- aqueous [NiCl4(H2O)2]²⁻, octahedral, triplet: ωB97M-V/SMD//B3LYP-D4 with no outer waters (remark: a species may have a lower form) smallest WBI between Ni and a bonded Cl atom 0.20, Ni–Cl Wiberg bond index (highest value) 0.26, Ni–OH₂ bond order (Wiberg) 0.12